Computed values

Within r2SCAN+rVV10, a Cl atom (bonded to Al; accepting an H bond from N; one of 3 alike) of intact adsorbed AlCl3 on amorphous Si2N2O with 1.7 NH2, 3.4 OH and 3.4 NH per nm² (coverage 0.85 per nm²) (remark: one small patch, and a learned potential made the glass; the surface is metastable, as it has a lower form; a bond of the surface opens) is found to have a bond length d(Cl-Al) of 2.13 Å, a length of the hydrogen bond accepted from nitrogen, measured between H and the acceptor of 2.57 Å and a vertical offset Δz from the highest non-H atom of the pre-adsorption surface of 2.1 Å.